According to HSE06 on r²SCAN+rVV10 geometries, a 6-layer stack of WSe2 in AbA BcB AbA BcB AbA BcB stacking (sites lettered from the bottom, anions in capitals) (remark: not checked against measurements) has a calculated band-gap energy of 1.6 eV.
At the ωB97M-V with measured sublimation enthalpies and rev-vdW-DF2's formation energy of the solid level, the reaction 1/2 [Ta(CH3O)5]2(g) + 8 AlH3(N(CH3)3)(g) → Al3Ta(s) + 5 AlH2(CH3O)(g) + 8 N(CH3)3(g) + 7 H2(g) (remark: this method missed its lab check) shows a ΔH_rxn(298 K) of 4.20 eV.
At the r2SCAN level, an O atom (bonded to 1 In, 1 Ga and 2 Zn at 1.90 to 2.16 Å) in amorphous In-Ga-Zn oxide (In:Ga:Zn = 3:1:1) (defect-free, quenched sample 1) (remark: such values missed their lab check; a learned potential made the glass) shows a ¹⁷O QCC (C_Q) of 1.49 MHz and a quadrupolar asymmetry parameter ηQ of 0.79.
According to transition-state theory on rev-vdW-DF2//r²SCAN+rVV10, the reaction O-H* + MoO2Cl2 → O-MoO2Cl* + HCl at a full inhibitor layer of (dimethylamino)trimethylsilane (bound by SiMe3(NMe2) + H* → SiC3H9* + C2H7N; 0.7 per nm²) on amorphous SiO₂ with a methylated surface, used as a model of SiOCH, having 2.8 Si-CH₃ and 1.4 OH per square nanometer (at a gas pressure of 10 Pa, in a 1.45 nm² simulation cell) (remark: not checked against measurements; one patch of a glass that a learned potential made; the slab may have a lower form; with estimated vibrations) has a log₁₀ of the net reaction rate per surface site (s⁻¹) at 250 °C, side reactions ignored of -6.7, a log₁₀ of the net reaction rate per surface site (s⁻¹) at 400 °C, side reactions ignored of -5.3 and a log₁₀ of the net reaction rate per surface site (s⁻¹) at 550 °C, side reactions ignored of -4.3.
According to RPBE//rev-vdW-DF2, the reaction HCl* → Cl* + H* on Si-terminated tetragonal MoSi2(112) precovered with 8.1 Cl per nm² (in-plane cell area 1.24 nm²) (remark: the surface itself rearranges; the layer has a lower arrangement that the search missed; counts from the reactant's rearranged layer; the top may be too high, as its layer is in a higher form than the reactant's; may include a further rebuilding of the surface) has a reverse barrier height, Eb,rev, from products at infinite separation on the surface of 1.27 eV.
According to r2SCAN, Cu at the Σ11 (332)[1-10] symmetric tilt grain boundary in bcc Mo (most stable site, one solute atom per 0.93 nm²) has a shortest Cu–Mo interatomic distance involving the solute of 2.51 angstrom, a Bader charge on the Cu solute atom of -0.59 e and a V_Vor(Cu solute) of 15.1 Å3.
According to r²SCAN+rVV10, W_2 on bare wz-ZnO(101̄0) (minimum-energy configuration found, non-reacted with the surface) (remark: this method missed its lab check; rests on an intact structure that is metastable against reacting with the surface) has an Eb/n relative to isolated adatoms (positive = attractive) of 1.67 eV, an E_(N−1) + E1 − EN (adsorbed clusters and isolated adatom) of 3.33 eV, an excess energy per atom relative to the bulk metal of 3.95 eV and an E_bind per atom, free-atom reference (positive = stable) of 4.40 eV.
According to RPBE//rev-vdW-DF2, *Ru(CH₂CHCHCH) → *Ru + *CH₂CHCHCH on Ru(101̄1) (remark: this method puts whole depositions too far uphill) has a ΔEr (each adsorbed species calculated separately) of 0.06 eV.
At the RPBE//rev-vdW-DF2 level, adsorbed MoI₄ on Si-terminated Mo₃Si(110) (remark: the same calculation in rev-vdW-DF2 missed its lab check on binding energies) shows a harmonic Gibbs free energy of adsorption at 10 Pa and 200 °C of -0.53 eV, a harmonic Gibbs free energy of adsorption at 10 Pa and 300 °C of -0.22 eV and a harmonic Gibbs free energy of adsorption at 10 Pa and 400 °C of 0.07 eV.
At the ωB97M-V//r²SCAN+rVV10 level, Si(nPr)(OMe)3 adsorbed on Si(100)-(2×1), with one Cl on each dimer atom (coverage 0.42 per nm², intact) (remark: not checked against measurements) shows an adsorption energy (negative if bound) of -0.55 eV.
According to r²SCAN + T-matrix and Boltzmann transport, B on Zr's site in monoclinic ZrO2 (space group P21/c) (charge -1, B relaxed off the site, like an interstitial beside a vacancy, no free-carrier scattering, 1e20 defects/cm³, averaged over directions) (remark: this method missed its lab check on dopants that give free carriers; the defect's scattering is probably a little low; the host's anharmonic force constants fit less well than usual) has a κ_lat at 300 K with the defect modeled as a pure force-constant perturbation of 8.04 W/mK.
According to r2SCAN, an In atom (bonded to 5 O; 1.90 Å from the defect) at an O vacancy (charge +2; the missing O was bonded to 2 In and 1 Zn; nearest metals In at 1.9 Å, In at 2.3 Å, Zn at 2.4 Å, Ga at 3.4 Å and Ga at 3.5 Å) in amorphous InGaZnO₄ (a-InGaZnO₄) (remark: such values missed their lab check, which had only other elements; a learned potential made the glass; includes a lasting rearrangement of the glass) has a ¹¹⁵In nuclear quadrupole coupling constant (C_Q) of -371 MHz and a quadrupolar asymmetry parameter ηQ of 0.27.
According to r²SCAN on r²SCAN+rVV10 geometries, Nb in place of Hf at the 180° domain wall on (010) in polar orthorhombic (Pca21) HfO2 (with the tetragonal pattern kept and the polar layers in register, charge +1, defect at (0, 0, 0) of the non-polar parent's cell, one defect per 53 Å² of wall) (remark: not checked against measurements; uncorrected for its images' field, which can attract the wall) has a trapping energy of the defect at the domain wall, positive if attractive of 0.242 eV and a defect energy offset between the two domains, magnitude of 0.000 eV.
According to HSE06 on r²SCAN+rVV10 geometries, antipolar orthorhombic (Pbca) Hf0.5Zr0.5O2 with Ce on 6.25% of the cation sites (clamped to the polar phase's (111) plane at -3% biaxial strain, in its own lowest orientation, one quasi-random Hf15Zr15Ce2O64 cell) (remark: not checked against measurements) has a film energy relative to the polar orthorhombic phase (Pca2_1) film of -8.8 meV per formula unit.
At the PBE0-D3(BJ)//ωB97X-D3(BJ) level, the gas-phase dissociative electron attachment e⁻ + Ti(NH2)3(NMe2) → Ti(NH2)3⁻ + NMe2 (remark: not checked against measurements; a ground state's spin is unsure) shows a minimum energy thermochemically required for the reaction at 0 K of 3.28 eV.
According to ωB97M-V//ωB97X-D3(BJ), gaseous Zr(OH)2 (name: dihydroxozirconium) (remark: not checked against measurements; a ground state's spin is unsure; not a one-electron transition, so may not be a spectrum's first strong band) has a vertical IE of 6.29 eV.
According to HSE06, Zn-Hf co-doped wurtzite AlN with 8.33% Zn and 8.33% Hf on the cation sites (unstressed single-domain crystal, disorder represented by a single Al₄₀Zn₄Hf₄N₄₈ quasirandom cell) (remark: not checked against measurements) has a piezoelectric stress constant e33 of 1.76 C/m2, a piezoelectric stress constant e31 of -0.66 C/m2, a piezoelectric stress constant e15 of -0.31 C/m2 and an effective thin-film piezoelectric coefficient e31,f of -1.30 C/m2.
At the rev-vdW-DF2 level, the elementary step cyclo[CCCH₂CH₂CCHCH₂CH]* + O* -> cyclo[CCCH₂CH₂CCCH₂CH]* + OH* on the Ir(111) surface shows a C-H bond length in the transition state (breaking bond) of 1.40 angstrom, a dTS(H-O), forming bond of 1.33 angstrom, a magnitude of the imaginary vibrational wavenumber at the saddle point, slab kept rigid of 1671 1/cm, a net atomic Bader charges summed over the adsorbate in the transition state of -1.09 e and a ΔZPE‡ (forward) of -0.17 eV.
According to r2SCAN, an oxygen divacancy in beta-gallium(III) oxide (space group C2/m) (O sites: CN = 3 to Ga, d_avg = 1.91 Å, and CN = 4 to Ga, d_avg = 2.01 Å, M = 1 μB (q = +3), 0 μB (q = +2), metastable at q = +2) (remark: one charge is never the lowest (negative U); the pair isn't bound at some charges; this method missed its lab check) has an E(3+/2+) - E_VBM of 0.81 eV and an E_CBM - E(3+/2+) of 2.22 eV.
According to r2SCAN, a Zn atom (with a share of the trapped electrons; neighbours O at 1.95, 2.10 and 2.28 Å; nearest metal In at 2.68 Å; 2.45 Å from the defect) at interstitial H (charge -1; as a hydroxyl; nearest metals Zn at 2.4 Å, Zn at 2.4 Å, In at 2.7 Å, In at 2.7 Å and Ga at 2.7 Å) in amorphous In-Ga-Zn oxide (In:Ga:Zn = 5:1:3) (remark: not checked against measurements; a learned potential made the glass; it may ionize in a larger cell; metals trap two of the electrons, and in HSE06 such forms are almost never as stable as charge +1; without the cell's charged background, about 0.2 eV higher per unit of positive charge; with the core hole its sign may differ) has a Zn 1s binding energy shift without final-state effects, relative to the Zn average in the defect-free film of 0.89 eV and an initial-state Zn 1s core-level shift (CLS) from the same atom's binding energy in the pristine structure of 0.79 eV.
At the r²SCAN ΔSCF on r²SCAN+rVV10 geometries level, an F atom (bonded to Ga; accepting an H bond from O; one of 3 alike) of intact adsorbed GaF3 on hydroxyl-terminated α-Al₂O₃(0001) at a bridging OH coverage of 15.3 nm⁻² (surface coverage 0.73 nm⁻²) (remark: not checked against measurements) shows a ΔBE(F 1s) vs. F bonded to Ga in GaF₃(g) of -3.12 eV, an initial-state F 1s chemical shift referenced to Ga-bonded F in the free GaF₃ molecule of -1.98 eV and a final-state effect on the F 1s core-electron binding energy shift from F bonded to Ga in gaseous GaF₃ of -1.14 eV.
At the scalar-relativistic r²SCAN level, an isolated pair of neutral Cl and Cr atoms (lowest electronic state found) shows a HOMO energy at 0.5 Å of -4.25 eV, a HOMO energy at 0.6 Å of -5.36 eV, a HOMO energy at 0.7 Å of -4.99 eV, a HOMO energy at 0.8 Å of -5.08 eV, a HOMO energy at 0.9 Å of -4.79 eV and a HOMO energy at 1 Å of -3.99 eV.
At the r²SCAN ΔSCF on r²SCAN+rVV10 geometries level, an O atom (bonded to C, and to 2 W of the surface) of intact adsorbed acetic acid on clean W(110) (surface coverage 0.88 nm⁻²) (remark: its lab check passed, but had no case like this; at best metastable, as a reacted form is lower) shows an O 1s core-electron binding energy (CEBE) from EF on a scale anchored to one measured line of 531.56 eV.
At the a collision-limit estimate on CCSD(T)//PBE0-D3(BJ) with Lindemann falloff level, the gas-phase reaction CH3CH2CHCH2 → CH3CHCHCH2 + H (remark: not checked against measurements) shows a log10 of the upper limit to the rate constant in s⁻¹ at 300 °C in 100 Pa of N₂ of -15.0.